We ran DFT-LDA on the (10-10) CoPt2 surface [No. 189] (18.9 Å film) and found that its net spin moment is 0.9 μB/atom.

When MnFe2Al3 [No. 123] is calculated with PBEsol+SOC, the net spin moment is 0.5 μB/atom.